First-principles data

crystal	system	functional	remark	result
formation of SiH3(NH2) and SiH4 from NH3 and Si2H6 in aqueous solution	undissociated molecules at 1 mol/L in pure water, no explicit solvent	PBE0-D3(BJ)/SMD//B3LYP-D4	checked against only a few measurements	Gibbs free energy of reaction at 25 °C -25.7 kJ mol⁻¹
aqueous reaction H3PO4 + Al(OH)2(OAlF(OH)(H2O))(H2O) → P(O)(OH)2(OAlF(OH)(H2O)) + Al(OH)3(H2O)	undissociated molecules at 1 mol/L in pure water, no explicit solvent	r2SCAN-D4/SMD//B3LYP-D4	checked against only a few measurements	Gibbs free energy of reaction at 25 °C 4.8 kJ mol⁻¹
the aqueous reaction HF + SiH(OSiH3)3 → SiF(OSiH3)3 + H2	undissociated molecules at 1 mol/L in pure water, no explicit solvent	ωB97M-V/C-PCM//B3LYP-D4	checked against only a few measurements	Gibbs free energy of reaction at 25 °C -123.5 kJ mol⁻¹
formation of H2SO4 and SiH2(GeH3)(OGeH3) from S(O)2(OH)(OOH) and SiH2(GeH3)2 in aqueous solution	undissociated molecules at 1 mol/L in pure water, no explicit solvent	DLPNO-CCSD(T)/CBS//B3LYP-D4 plus ωB97M-V/SMD solvation	checked against only a few measurements	Gibbs free energy of reaction at 25 °C -444.3 kJ mol⁻¹
formation of CH3COOH and GeF(OH)(GeH3)2 from CH3C(O)OOH and GeHF(GeH3)2 in aqueous solution	undissociated molecules at 1 mol/L in pure water, no explicit solvent	LC-ωPBE-D3(BJ)/SMD//B3LYP-D4	checked against only a few measurements	Gibbs free energy of reaction at 25 °C -380.1 kJ mol⁻¹
process NH3 + Si(OH)3(OAl(OH)2(H2O)) → Si(OH)4 + Al(OH)2(NH2)(H2O) in the aqueous phase	undissociated molecules at 1 mol/L in pure water, no explicit solvent	PBE0-D3(BJ)/SMD//B3LYP-D4	checked against only a few measurements	Gibbs free energy of reaction at 25 °C -11.0 kJ mol⁻¹
the aqueous reaction CH3C(O)OOH + H8Si4 (SMILES [SiH2]1[SiH2][SiH2][SiH2]1) → CH3COOH + H8OSi4 (SMILES O1[SiH2][SiH2][SiH2][SiH2]1)	undissociated molecules at 1 mol/L in pure water, no explicit solvent	ωB97M-V/SMD//B3LYP-D4	checked against only a few measurements	Gibbs free energy of reaction at 25 °C -522.0 kJ mol⁻¹; change in electronic energy on reaction -531.0 kJ mol⁻¹
formation of GeH(GeH3)2(ONH2) and H2 from NH2OH and GeH2(GeH3)2 in aqueous solution	undissociated molecules at 1 mol/L in pure water, no explicit solvent	PBE0-D3(BJ)/SMD//B3LYP-D4	checked against only a few measurements	Gibbs free energy of reaction at 25 °C 16.1 kJ mol⁻¹